GGA-PBEsol gives RuNi₂Si₆ (I4/mmm) (remark: doubtful: it includes the strain energy of another functional's geometry) a heat of formation of -0.4 eV per atom.
GGA-PBEsol predicts that a Ga-for-Si substitution (site 1 of 3) in Ge₄Si₃C (R3m) (1/12 substitution) has an a-axis length of 3.747 angstrom, a lattice parameter c of 37.59 angstrom, a mean dopant-site bond length (CN = 4) of 2.401 angstrom and a volume change per atom of 0.359 %.
r²SCAN gives the (010) surface of Al3Ga3As4Sb2 (Cm) (12.5 Å film) a CBM depth below vacuum of 4.0 eV.
LDA predicts that the Zr₃C₂N (101̄0) surface (P6₃22) (d_slab = 4.9 Å) has a near-Fermi-level density of states (DOS, window half-width ≈ 0.2 eV) of 0.577 states/eV per atom.